## diamond (C), Al–S defect pair (Al(C)–S(C)), charge 0, spin 1/2, about Cs symmetry, nucleus: Al with 6 C at 1.74 to 2.33 Å and 1 S at 2.01 Å, part of the defect, 2.01 Å from the atom with the most spin
r2SCAN on HSE06 geometries results
²⁷Al quadrupolar coupling constant: 28.9 MHz
Voronoi atomic spin population ρ: 0.002 electrons

## polar orthorhombic (Pca21) ZrO2 with Lu on 6.25% of the cation sites and compensating vacancies on 1.56% of the O sites, ε = 0% (biaxial), (111) film, Zr30Lu2O63 SQS supercell, uniform P reversal along the tetragonal-mediated path
r2SCAN+rVV10 results
volume per cation site (TS): 34.09 Å^3
calculated band gap E_g (at the transition state): 4.12 eV

## gas-phase ligand exchange Ti(N(CH3)2)2Cl2 + Al(CH3)3 → Ti(N(CH3)2)(CH3)Cl2 + Al(N(CH3)2)(CH3)2
ωB97X-D3(BJ) results
Δ_rS(298 K, 1 bar): 0.7 J/(mol K)
ΔZPVE from reactants to products: 1.5 kJ/mol

## Si3H8* → SiH3SiH2* + SiH3* on Si-terminated NbSi2(10-12) with 7.8 CH3 nm⁻² preadsorbed, in-plane cell area 1.53 nm²
harmonic transition-state theory on RPBE//rev-vdW-DF2 results
remark: the surface itself rearranges; it may split as it lands; the saddle has no imaginary mode on a rigid slab; the layer rearranges into a higher form than its reference, and a lower one may exist; may include a further rebuilding of the surface; further bonds break past the saddle; the reactant is unbound in this method, so this means little
log10 k_f(200 °C) in s⁻¹: -11.6
log10 k_f(300 °C) in s⁻¹: -7.9
log10 k_f(400 °C) in s⁻¹: -5.2